Within PBEsol on HSE06 geometries, Ag on Sn's site in rutile SnO2 [P42/mnm] (charge -1, spin 1, about D2h symmetry, nucleus: Sn with 6 O at 2.06 to 2.07 Å, 5.86 Å from the atom with the most spin, mean of 12 alike) is found to have a spin density integrated over the atom's Voronoi cell of 0.000 electrons.

Within PBEsol on r2SCAN geometries, interstitial Zr in a-SiCN:H with 39 at.% H (charge state +1, EF at midgap, averaged over the lowest-energy site of each cell) (remark: not checked against measurements; the glass is a bond-switching model; this method may prefer other sites) is found to have a heat of solution relative to bulk Zr of 0.94 eV and a solution energy (atomic Zr reference) of -5.85 eV.

Within DFT (r2SCAN), an Os atom occupying a C lattice site (Os_C) in Mo2C [Pbcn] is found to have a Bader charge on Os of -1.05 e, an Os site moment, m(Os) of 0 μ_B, an Ω_rel of 14.8 Å3 and a closest Os-Mo contact of 2.29 angstrom.

Within ωB97X-D3(BJ), the transition state for the gas-phase addition reaction MoO2Cl2 + GeH4 → Mo(GeH3O)(OH)Cl2 (reaction path with 2S+1 = 1) is found to have a length of the H-Ge bond being cleaved of 1.91 angstrom, a MBO(H–Ge) for the breaking bond of 0.36, a distance between the H and O atoms of the bond being made of 1.14 angstrom, a H–O Mayer bond order (forming bond) of 0.58, a distance between the Ge and O atoms of the bond being made of 2.19 angstrom and a Ge–O Mayer bond order (forming bond) of 0.43.

Te on Si's site near the interface of pseudomorphic Si0.75Ge0.25 on Si(001) (2.1 Å into the Si0.75Ge0.25 from interface 1, at a site bonded to 4 Si) was studied in TASK (remark: one site in one model; shallow levels aren't counted; includes a wider rearrangement of the stack), where its stable charge state at the VBM of Si0.75Ge0.25 equals 2 e and its favored charge state under n-type-limit conditions, EF = EC of Si0.75Ge0.25 equals 0.00 e.

NO on fluorinated anatase TiO2(101) (5.2 terminal and 5.2 bridging F per nm²) (0.86 intact molecules per nm²) was studied in RPBE-D3//r2SCAN+rVV10 (remark: not checked against measurements; the gap nearly closes, so it's sensitive to the cell and method), where its binding energy to the surface (negative if bound) equals -0.42 eV.

Within rev-vdW-DF2, solid La(C12H19N2)3 (C12H19N2 has SMILES CC(C)N=C(C#CC1CC1)[N-]C(C)C) (P-1 molecular crystal, 2 f.u. per primitive unit cell, hypothetical packing using the Ho analogue as template, disorder reduced to one ordered configuration) (remark: this method missed its lab check on differences between like compounds; this functional's sublimation energies depend on the pseudopotentials) is found to have a static sublimation energy without vibrational contributions of 201.6 kJ/mol, a Δ_subH at 298 K (approximated by static Δ_subE − 2RT) of 196.7 kJ/mol, a negative of the intermolecular contribution to the lattice energy (−U_inter) of 221.5 kJ/mol and an energy change on relaxing an isolated molecule from its crystal geometry of -19.9 kJ/mol.

Within r2SCAN molecular dynamics, one impact of a neutral 25 eV Xe atom on single-layer MoS2 (incident along the normal, aimed at a point 0.1 Å from the highest Mo atom, on a line that passes 1.77 Å from S at the top and 1.80 Å from S at the top, slab at 0 K) (remark: not checked against measurements; one trajectory, not a mean) is found to have a KE of reflected Xe of 5.20 eV, an energy ratio E1/E0 of the scattered Xe projectile of 20.8 %, a Xe reflection angle (from the surface normal) of 5 deg and a total scattering angle of reflected Xe with respect to the incident beam direction of 175 deg.

An O atom (bonded to 2 Ga and 2 Zn; 3.00 Å from the defect) at an O vacancy holding one H (charge +1; as H on metal; the missing O was bonded to 4 Zn; nearest metals Zn at 1.7 Å, Zn at 1.9 Å, Zn at 2.1 Å, Zn at 2.4 Å and Zn at 3.4 Å) in amorphous ternary oxide containing gallium and zinc in a mole ratio of 1 to 2 was studied in LAK on r2SCAN geometries (remark: such values missed their lab check; a learned potential made the glass), where its ¹⁷O quadrupolar coupling constant C_Q equals -3.52 MHz.

Within PBEsol on rescaled r2SCAN geometries, Cl trapped at a vacancy of Ti in TiB2 [P6/mmm] (Cl adjacent to 6 B and 2 Ti) (remark: not checked against measurements) is found to have a vacancy trapping energy of interstitial chlorine neglecting zero-point energy (positive when trapping is favorable) of 7.05 eV and a trapping energy of interstitial chlorine at the vacancy (positive if trapping is favourable, including r2SCAN zero-point energy) of 7.09 eV.

Within optB88-vdW//rev-vdW-DF2, Pt(CH3)2(CO)2 adsorbed on Si-terminated PtSi(011) (axes b < a < c) precovered with 5.7 I per nm² (1.58 nm² cell) (remark: the same calculation in rev-vdW-DF2 missed its lab check on clean surfaces; the surface itself rearranges; it may split as it lands; it binds differently on the clean surface) is found to have a ΔE_ads relative to the clean surface (positive = weaker adsorption) of 0.84 eV.

polar orthorhombic (Pca21) ZrO2 with Er on 6.25% of the cation sites and compensating vacancies on 1.56% of the O sites ((001) film at 0% biaxial strain, one quasi-random Zr30Er2O63 cell, lowest unconstrained path found for polarization reversal in 32 formula units) was studied in r2SCAN+rVV10 (remark: not checked against measurements), where its ferroelectric switching barrier equals 27.8 meV per formula unit.